Crystal	Symmetry	Case	Method	Remark	Result
AlCu2ScO4	C2/m	-	DFT (PBEsol)	-	cell volume per atom 11.3 A^3/atom
CoFe2	R32	under biaxial strain of -2.25% in the (0001) plane, other dimensions fixed	MEAM (force field)	-	strain energy per atom 18.01 meV atom⁻¹; average in-plane stress (tensile positive) -11.87 GPa
Ba3HfPb2O9	P4/mmm	-	WC	-	calculated band-gap energy 0.00 eV
MgN2	I4/mmm	-	DFT (r2SCAN)	-	cell volume per atom 9.7 A^3/atom
NaSbTe2	R-3m	+3.6% uniaxial strain along [0001], other dimensions held	DFT (PBEsol)	-	strain energy per atom 4.328 meV atom⁻¹; uniaxial stress (tension positive) 1.363 GPa
InAg6Si	P4/mmm	under biaxial strain of +1.5% in the (001) plane, other dimensions fixed	DFT (r2SCAN)	-	density of states within about 0.2 eV of the Fermi energy 0.293 states/eV per atom; strain energy per atom 4.432 meV atom⁻¹; average in-plane stress (tensile positive) 2.813 GPa
In4Te2SeS	P3m1	-	PET-OMat-S+D3(BJ) (machine-learned potential)	-	cell volume per atom 31.5 A^3/atom
HfSi5C6	P3m1	-	SCAN	doubtful: it includes the strain energy of another functional's geometry	formation energy from the elements -0.24 eV/atom
Ni8GeSi7	Pm	+3% [100] uniaxial strain	DFT (PBE)	-	longest Si bond length in the first coordination shell 2.717 Å; strain averaged over the two transverse directions -1.253 %
InSc3O6	R3	-	MACE-MPA-0 (machine-learned potential)	-	bulk modulus B 164 GPa
CoRh	Fd-3m	-	DFT (PBEsol)	doubtful: it includes the strain energy of another functional's geometry	formation energy from the elements 0.10 eV/atom
SrGa2TiO6	P4/mmm	-	DFT (r2SCAN)	-	cell volume per atom 10.8 A^3/atom